Computed values

At the r2SCAN+rVV10 level, SrY4Se5 (C2/m, No. 12) shows an interband ε2 (3 eV) of 1.1 and an interband ε2 (5 eV) of 6.1.
According to r²SCAN, Sc4AgGaAl2 (R-3m) has an interband ε2 (0.5 eV) of 14, an interband ε2 (0.75 eV) of 13, an interband ε2 (1 eV) of 20, an interband ε2 (1.25 eV) of 24, an interband ε2 (1.5 eV) of 29 and an interband ε2 (2 eV) of 21.
At the r²SCAN level, LiY3Tl4 (R-3m, No. 166) shows an interband ε2 (3 eV) of 11 and an interband ε2 (5 eV) of 6.5.
According to r²SCAN, CaRu2PN (Cmcm, No. 63) has an interband ε2 (0.5 eV) of 33, an interband ε2 (0.75 eV) of 39, an interband ε2 (1 eV) of 38, an interband ε2 (1.25 eV) of 28, an interband ε2 (1.5 eV) of 22 and an interband ε2 (2 eV) of 22.
According to r²SCAN, Hf4GaC2P (P-6m2) has an interband ε2 (3 eV) of 13 and an interband ε2 (5 eV) of 9.1.
According to r²SCAN, HfZrNi4 (F-43m, No. 216) has an interband ε2 (3 eV) of 17 and an interband ε2 (5 eV) of 7.5.
At the r²SCAN level, Zr4ON (C2/c, No. 15) shows an interband ε2 (0.5 eV) of 57, an interband ε2 (0.75 eV) of 36, an interband ε2 (1 eV) of 36, an interband ε2 (1.25 eV) of 33, an interband ε2 (1.5 eV) of 23 and an interband ε2 (2 eV) of 18.
According to r²SCAN, Y5AuGa4 (P4/mmm) has an interband ε2 (3 eV) of 13 and an interband ε2 (5 eV) of 5.3.
According to r²SCAN, Nb3In (P4/mmm, No. 123) has an interband ε2 (3 eV) of 21 and an interband ε2 (5 eV) of 8.2.
According to r²SCAN, ScMgRh4Ga2 (P4/mmm) has an interband ε2 (0.5 eV) of 28, an interband ε2 (0.75 eV) of 31, an interband ε2 (1 eV) of 29, an interband ε2 (1.25 eV) of 25, an interband ε2 (1.5 eV) of 22 and an interband ε2 (2 eV) of 21.
According to r²SCAN, Pr2Ni2Cd (P4/mbm, No. 127) has an interband ε2 (0.5 eV) of 94, an interband ε2 (0.75 eV) of 60, an interband ε2 (1 eV) of 45, an interband ε2 (1.25 eV) of 31, an interband ε2 (1.5 eV) of 28 and an interband ε2 (2 eV) of 23.
According to r2SCAN+rVV10, Sn4SbAsSe2 (P2/m, No. 10) has an interband ε2 (0.5 eV) of 20, an interband ε2 (0.75 eV) of 5.0, an interband ε2 (1 eV) of 4.4, an interband ε2 (1.25 eV) of 12, an interband ε2 (1.5 eV) of 46 and an interband ε2 (2 eV) of 37.